DFT results

| Compound | System | Theory | Remark | Smallest eigenvalue of the static dielectric tensor | Intermediate principal static dielectric constant | Largest eigenvalue of the static dielectric tensor |
|---|---|---|---|---|---|---|
| perovskite-type BaTiO₃ | (001) film at -1% biaxial strain, space group Cm, pseudocubic axes a ≤ b, single domain at 0 K and fixed strain | DFT-PBEsol | the same calculation in r2SCAN+rVV10 missed its lab check; functionals give different space groups; the cell is polar, so this may be a frozen ferroelectric's response | 28.4 | 119 | 173 |